Sc3AlB4 (space group P-6m2) by r²SCAN -> shear modulus 113 GPa, Young's modulus 266 GPa
FeO₄Pt (space group Cmmm) by r2SCAN+U -> shear modulus 84 GPa, Young's modulus 221 GPa
AsBi₃In₄ (space group P4̄3m) by GGA-PBEsol -> shear modulus 15 GPa, Young's modulus 40 GPa
ordered MgTe₀.₂₅Se₀.₅S₀.₂₅ (space group I4̄2m) by r²SCAN -> shear modulus 17 GPa, Young's modulus 46 GPa
CaInPd (space group P6̄2m) by r²SCAN -> shear modulus 23 GPa, Young's modulus 62 GPa
CrMnSi2 (space group P21) by r²SCAN -> shear modulus 130 GPa, Young's modulus 320 GPa
Ir₂OY₆ (space group P2₁/c) by r²SCAN -> shear modulus 29 GPa, Young's modulus 76 GPa
CoCu₂O₅Si (space group C2/c) by r2SCAN+U -> shear modulus 31 GPa, Young's modulus 84 GPa